compound	case	theory	remark	electron work function [eV]
carbon	atomically thin sheet, parallel bilayer, C-on-C stacking	rSCAN	doubtful	4.4
HfSTe	atomically thin sheet, untwisted bilayer, S facing a hollow of the other layer	DFT (LDA)	-	5.5